Computed values

At the r2SCAN meta-GGA level, Au$_2$InPd$_7$Sn$_2$ in Cm (at 5 gigapascals) shows a cell length a of 5.912 Å, a b lattice parameter of 9.065 Å, a c-axis lattice parameter of 7.403 Å, a crystal density of 12.73 g/cc, an average nearest-neighbor distance ⟨d$_{NN}$⟩ of 2.745 Å and a shortest center-to-vertex distance in the In coordination polyhedron of 2.721 Å.